1. bare TiN(100), reaction MoO2Cl2 → MoO2Cl2* (between the inhibitors) at a full inhibitor layer of butyltrihydroxysilane (bound by Si(nBu)(OH)3 → SiC4H11O3* + ½ H2; 5.6 per nm²), less one molecule per cell,, 1.78 nm² cell, gas at 10 Pa: transition-state theory on r²SCAN+rVV10 (remark: not checked against measurements; from a constrained structure, not a true saddle; the product can fall back, so it assumes a further step that takes 1 s; the top may be a constrained point on the way into the layer; with estimated vibrations) log₁₀ of the net reaction rate per surface site (s⁻¹) at 250 °C, side reactions ignored 2.8, log₁₀ of the net reaction rate per surface site (s⁻¹) at 400 °C, side reactions ignored -1.0, log₁₀ of the net reaction rate per surface site (s⁻¹) at 550 °C, side reactions ignored -3.3